Computed values

HSE run on Sr3ZnCuO5 (#44) (remark: doubtful: the cell and its end members may not have kept one structure) finished: energy relative to the composition-weighted average of Sr3Cu2O5 and Sr3Zn2O5 in their Immm forms = -8.377 meV atom⁻¹